{"compound": "β-Si3N4(0001) with 6.0 F and 6.0 NH per nm²", "system": "etch step (*N)SiF3 + CH3F(g) → *N(CH3) + SiF4(g) (CH3F breaking the last Si-N back bond; once the site has reacted with 2 HF), 1.50 nm² cell", "method": "RPBE//r2SCAN+rVV10", "remark": "r2SCAN+rVV10 missed its lab check on barriers", "energy barrier from the adsorbed reactants to the transition state [eV]": 3.26, "transition-state energy relative to the separated reactants [eV]": 3.31, "Ea,rev (from adsorbed products) [eV]": 4.15, "overall activation barrier including desorption (largest uphill energy difference from any state to a later one) [eV]": 3.31}
{"compound": "SiO2(101) surface in the α-cristobalite phase with a silanol number of 4.9 OH/nm² (single silanols)", "system": "etch step (*O)SiF2(CH3) + HF(g) + H2O(g) → *OH + H2O(g) + SiF3(CH3)(g) (HF breaking the last Si-O back bond, with H2O as the proton's relay), simulation cell of 1.63 nm²", "method": "r2SCAN+rVV10", "remark": "this method missed its lab check on barriers", "energy barrier from the adsorbed reactants to the transition state [eV]": 0.87, "transition-state energy relative to the separated reactants [eV]": -0.58, "Ea,rev (from adsorbed products) [eV]": 0.57, "overall activation barrier including desorption (largest uphill energy difference from any state to a later one) [eV]": 1.40}
{"compound": "otherwise clean GaN(10-10) surface", "system": "reaction GeH4(g) + NH2* → NH(GeH3)* + H2(g) (exchange with a surface group; the two bonds swap partners) at a surface Ga atom, H* on an N next to the site, 1.32 nm² cell", "method": "ωB97M-V//r2SCAN+rVV10", "remark": "not checked against measurements", "activation barrier relative to an intermediate [eV]": 1.17, "transition-state energy relative to the separated reactants [eV]": 0.09, "reverse reaction barrier measured from an intermediate [eV]": 1.01}
{"compound": "hydroxylated β-Ga2O3(010) with 5.8 terminal and 5.8 bridging OH/nm²", "system": "reaction OH* + NH3 → NH2* + H2O (surface group's replacement), A = 1.37 nm² per surface cell", "method": "HSE06-D3(BJ)//r2SCAN+rVV10", "remark": "not checked against measurements; the barrier may be largely the molecule's release from another site", "activation barrier from the adsorbed state [eV]": 1.08, "transition-state energy relative to the separated reactants [eV]": -0.01, "Ea,rev (from adsorbed products) [eV]": 0.30, "overall barrier height, largest energy difference between any state and a later, higher one, counting desorption [eV]": 1.36}
{"compound": "silicon (100) surface in the 2×1 reconstruction with one hydrogen atom at each end of every dimer", "system": "etch step (*Si)2(*SiH)Si• + IF5(g) → (*Si)2(*SiH)SiF + IF4(g) (the dangling bond taking F from IF5), simulation cell of 1.18 nm²", "method": "r2SCAN+rVV10", "remark": "this method missed its lab check on barriers; semilocal DFT tends to lower or remove radicals' barriers", "energy barrier from the adsorbed reactants to the transition state [eV]": 0.21, "transition-state energy relative to the separated reactants [eV]": -0.13}
{"compound": "amorphous-phase GeS2", "system": "reaction S-S + NH3 → S-NH2 + H-S of one molecule with one S-S bond, at one 2.05 Å bond picked for a low transition state and for a low product, with the attacked S bonded to 1 S and 1 Ge, and the leaving S to 1 S and 1 Ge at an angle of 104° to the bond", "method": "r2SCAN+rVV10", "remark": "barely checked against measurements; a learned potential made the glass; other bonds change too; probably about 0.2 eV too low, to judge by coupled cluster on molecules; includes the molecule's move from another atom, where it may react more easily", "ETS − E(lowest state of the molecule beside the bond) [eV]": 2.01}
{"compound": "otherwise clean GaAs(001)-c(4×4)α", "system": "reaction Cl* + H* → HCl(g) (recombinative desorption) at the two atoms of one dimer (Ga-Cl and As-H), for the centre dimer of a block in a cell of 1.28 nm²", "method": "HSE06-D3(BJ)//r2SCAN+rVV10", "remark": "r2SCAN+rVV10 missed its lab check on barriers", "forward reaction barrier, Ea,fwd [eV]": 1.14, "Ea,rev (from adsorbed products) [eV]": 0.32, "overall barrier height, largest energy difference between any state and a later, higher one, counting desorption [eV]": 1.15}
{"compound": "otherwise H-terminated Ge(111)", "system": "reaction I* + H* → HI(g) (recombinative desorption) at two neighbouring top atoms (Ge-I and Ge-H), A = 1.25 nm² per surface cell", "method": "RPBE//r2SCAN+rVV10", "remark": "r2SCAN+rVV10 missed its lab check on barriers; no saddle was found", "forward reaction barrier, Ea,fwd [eV]": 1.87}
{"compound": "clean Au(111)", "system": "reaction Ti(NMe2)4 → Ti(NMe2)3* + NMe2* (dissociative adsorption), A = 1.16 nm² per surface cell", "method": "rev-vdW-DF2//r2SCAN+rVV10", "remark": "r2SCAN+rVV10 missed its lab check on barriers; a lower path may exist", "activation barrier from the adsorbed state [eV]": 0.90, "transition-state energy relative to the separated reactants [eV]": -0.14, "reverse activation barrier Ea(rev) [eV]": 0.31, "overall energy barrier (largest rise from any state to a later one) [eV]": 0.90}
{"compound": "hydroxylated bixbyite In2O3(111), with 3.4 bridging OH per nm²", "system": "reaction O-H* + Sn(tBu)(NMe2)3 → O-Sn(tBu)(NMe2)2* + HNMe2 (first ligand exchange), 1.78 nm² cell", "method": "HSE06-D3(BJ)//r2SCAN+rVV10", "remark": "r2SCAN+rVV10 missed its lab check on barriers", "activation barrier from the adsorbed state [eV]": 0.04, "transition-state energy relative to the separated reactants [eV]": -1.72, "Ea,rev (from adsorbed products) [eV]": 0.11}
{"compound": "clean W(110)", "system": "reaction C5H5* → C5H4* + H* (ligand's decomposition on a metal; following CpH → C5H5* + H), A = 1.13 nm² per surface cell", "method": "RPBE//r2SCAN+rVV10", "forward reaction barrier, Ea,fwd [eV]": 0.94, "reverse activation barrier Ea(rev) [eV]": 0.96}
{"compound": "porous organosilicate glass (SiCOH) with two methyl groups to three Si (modelled as Si27C18O45H54)", "system": "reaction Si-CH3 + H2S → Si-SH + CH4 of one molecule with one Si-CH3 bond, at the bond with the lowest transition state found", "method": "rev-vdW-DF2 on r2SCAN+rVV10 geometries", "remark": "barely checked against measurements; the glass is a bond-switching model; probably about 0.2 eV too low, to judge by coupled cluster on molecules", "ETS − E(lowest state of the molecule beside the bond) [eV]": 2.38}
{"compound": "hydroxylated rutile-phase SnO2(110) bearing 4.7 terminal and 4.7 bridging OH groups per nm²", "system": "reaction O-InMe(dmp)* + H2O → O-In(OH)(dmp)* + CH4 (co-reactant's ligand exchange; following O-H* + InMe2(dmp) → O-InMe(dmp)* + CH4; the grafted In is bonded to two OH of the surface; dmp = 3-dimethylaminopropyl), A = 1.29 nm² per surface cell", "method": "RPBE//r2SCAN+rVV10", "remark": "r2SCAN+rVV10 missed its lab check on barriers; a higher saddle may lie on the way; a lower path may exist; sensitive to the slab's thickness", "activation barrier from the adsorbed state [eV]": 1.55, "transition-state energy relative to the separated reactants [eV]": 1.25, "Ea,rev (from adsorbed products) [eV]": 2.01}
{"compound": "amorphous Si2N2O with 1.7 × 10¹⁴ NH2/cm², 3.4 × 10¹⁴ OH/cm² and 3.4 × 10¹⁴ NH/cm²", "system": "etch step (*O)2Si(OH)2 + H2O(g) → (*O)Si(OH)3 + *OH (H2O breaking the Si-O back bond; once the site has reacted with 1 H2O), at the silicon atom originally bound to oxygen at 1.60, 1.63, 1.63 and 1.63 Å, with the 1.60 Å bond being cleaved, 1.18 nm² slab model", "method": "RPBE//r2SCAN+rVV10", "remark": "r2SCAN+rVV10 missed its lab check on barriers; its edge-sharing tetrahedra may be unusually reactive; one patch of a glass that a learned potential made; one site of one small amorphous model; the surface is metastable, as it has a lower form", "energy barrier from the adsorbed reactants to the transition state [eV]": 1.54, "transition-state energy relative to the separated reactants [eV]": 1.11, "backward barrier [eV]": 1.93}
{"compound": "GaF3(01-12) slab with one more GaF3 unit", "system": "ligand transfer F* + HCl → Cl* + HF, which hands Cl to the added Ga atom (originally bonded to 6 F), surface area of 2.01 nm² per cell", "method": "rev-vdW-DF2//r2SCAN+rVV10", "remark": "r2SCAN+rVV10 missed its lab check on barriers; a barrierless path may exist; a surface atom is also pulled from its site; the saddle may be that of another motion", "intrinsic activation energy (relative to the adsorbed reactant) [eV]": 0.30, "transition-state energy relative to the separated reactants [eV]": 0.08, "reverse activation barrier relative to the adsorbed products [eV]": 1.46}
{"compound": "chlorine-passivated Si0.5Ge0.5(100)-2×1 surface with a single Cl bonded to every dimer atom", "system": "etch step (*Ge)2SiCl2 + Cl2(g) → (*Ge)SiCl3 + *GeCl (Cl2 breaking the Si-Ge back bond; once the site has reacted with 1 Cl2), site: Si, initial bonds: Cl 2.03 Å, Cl 2.09 Å, Ge 2.37 Å, Ge 2.43 Å, bond broken: 2.43 Å, cell area: 1.22 nm²", "method": "HSE06-D3(BJ)//r2SCAN+rVV10 with a ωB97M-V cluster correction", "remark": "r2SCAN+rVV10 missed its lab check on barriers; a lower path may exist; includes the strain of a crowded layer; one random arrangement of the alloy", "energy barrier from the adsorbed reactants to the transition state [eV]": 0.83, "transition-state energy relative to the separated reactants [eV]": 0.60, "backward barrier [eV]": 2.87, "overall energy barrier (largest rise from any state to a later one) [eV]": 0.83}
{"compound": "bare tetragonal W2N(001), of the β-Mo2N type", "system": "etch step *NH + HCl(g) → Cl (on 2 W) + *NH-H (HCl splitting its H-Cl bond; once the site has reacted with 1 HCl), 1.46 nm² cell", "method": "RPBE//r2SCAN+rVV10", "remark": "not checked against measurements; a barrierless path may exist; a higher saddle may lie on the way; a lower path may exist; its electronic state is in doubt; the reference surface relaxed to a lower form; the saddle covers only a later part of the step; the surface is metastable, as it has a lower form", "activation energy from the initial state [eV]": 1.54, "transition-state energy relative to the separated reactants [eV]": -0.28}
{"compound": "hydroxylated α-Al2O3(0001) (15.3 bridging OH nm⁻²)", "system": "reaction O-H* + B(NMe2)3 → O-B(NMe2)2* + HNMe2 (first ligand exchange), in-plane supercell area of 1.37 nm²", "method": "RPBE//r2SCAN+rVV10", "remark": "r2SCAN+rVV10 missed its lab check on barriers", "Ea (from the adsorbed state) [eV]": 2.54, "transition-state energy relative to the separated reactants [eV]": 3.19, "activation barrier for the reverse reaction, starting from the adsorbed products [eV]": 1.57, "largest energy rise from any state to any later state along the reaction coordinate, including product desorption [eV]": 3.19}
{"compound": "hydroxylated bixbyite Y2O3(111) surface with a bridging OH density of 3.1 nm⁻²", "system": "reaction O-Y(MeCp)2* + H2O → O-Y(MeCp)(OH)* + MeCpH (co-reactant's ligand exchange; following O-H* + Y(MeCp)3 → O-Y(MeCp)2* + MeCpH; the grafted Y is bonded to one O and one OH of the surface), A = 1.94 nm² per surface cell", "method": "ωB97M-V//r2SCAN+rVV10", "remark": "r2SCAN+rVV10 missed its lab check on barriers; the barrier may be largely the molecule's release from another site", "activation barrier from the adsorbed state [eV]": 1.24, "transition-state energy relative to the separated reactants [eV]": 0.22, "Ea,rev (from adsorbed products) [eV]": 0.43}
{"compound": "hydroxylated wurtzite ZnO(0001), with 5.6 bridging OH per nm²", "system": "reaction O-Sn(iPr)(NMe2)2* + H2O → O-Sn(iPr)(NMe2)(OH)* + HNMe2 (co-reactant's ligand exchange; following O-H* + Sn(iPr)(NMe2)3 → O-Sn(iPr)(NMe2)2* + HNMe2; the grafted Sn is bonded to one O and one OH of the surface), 1.08 nm² cell", "method": "ωB97M-V//r2SCAN+rVV10", "remark": "r2SCAN+rVV10 missed its lab check on barriers; a higher saddle may lie on the way; a lower path may exist; the barrier may be largely the molecule's release from another site; the polar slab has an unscreened field", "activation barrier from the adsorbed state [eV]": 1.12, "transition-state energy relative to the separated reactants [eV]": 0.07, "Ea,rev (from adsorbed products) [eV]": 1.08}
{"compound": "clean MgO(100)", "system": "ligand transfer O* + SOBr2 → O-SOBr* + Br*, which hands Br to a top Mg atom (originally bonded to 5 O), surface area of 1.41 nm² per cell", "method": "RPBE//r2SCAN+rVV10", "remark": "not checked against measurements; the ligand ends on another atom", "intrinsic activation energy (relative to the adsorbed reactant) [eV]": 0.48, "transition-state energy relative to the separated reactants [eV]": 0.26, "reverse barrier (from the adsorbed state) [eV]": 0.85}
{"compound": "amorphous HfOF2 model", "system": "ligand transfer F* + Sn(acac)2 → acac* + SnF(acac), which hands acac to a top Hf atom (originally bonded to 6 F), surface area of 1.39 nm² per cell", "method": "ωB97M-V//r2SCAN+rVV10", "remark": "r2SCAN+rVV10 missed its lab check on barriers; a lower path may exist; one site of one small amorphous model", "intrinsic activation energy (relative to the adsorbed reactant) [eV]": 0.20, "transition-state energy relative to the separated reactants [eV]": -1.23, "reverse activation barrier relative to the adsorbed products [eV]": 0.63}
{"compound": "diamond(100)-(2×1) with H on both atoms of every dimer, one each", "system": "etch step H2O2(g) → H2O (near the surface, with no covalent bond to it) + O (on a further C and a further H), with the surface's C-H parted (the first reaction of H2O2 near the C-C dimer bond of (*C)2(*CH)CH), surface area of 1.01 nm² per cell", "method": "rev-vdW-DF2//r2SCAN+rVV10", "remark": "r2SCAN+rVV10 missed its lab check on barriers; another bond may react more easily; its electronic state is in doubt", "intrinsic activation energy (relative to the adsorbed reactant) [eV]": 1.22, "transition-state energy relative to the separated reactants [eV]": 1.07, "barrier height for the reverse reaction [eV]": 4.04, "overall barrier (largest rise from any state to a later one) [eV]": 1.22}
{"compound": "otherwise clean InAs(110)", "system": "reaction CH3* + H* → CH4(g) (recombinative desorption) at two bonded surface atoms (In-CH3 and As-H), 1.57 nm² cell", "method": "RPBE//r2SCAN+rVV10", "remark": "r2SCAN+rVV10 missed its lab check on barriers", "forward reaction barrier, Ea,fwd [eV]": 1.46, "Ea,rev (from adsorbed products) [eV]": 2.21}